Calculated properties

amorphous SiO2 with 4.1 Si-CH3 per nm², etch step (*O)3Si(CH3) + HF(g) + HF(g) → (*O)3SiF + CH4(g) + HF(g) (HF replacing CH3, with a second HF as the proton's relay), at the Si that starts bonded to O at 1.61, O at 1.64, O at 1.66 and C at 1.84 Å, whose 1.84 Å bond breaks, 1.45 nm² cell by r2SCAN+rVV10 (remark: one patch of a glass that a learned potential made; one site of one small amorphous model) => TS imaginary frequency (lower bound) 493 cm⁻¹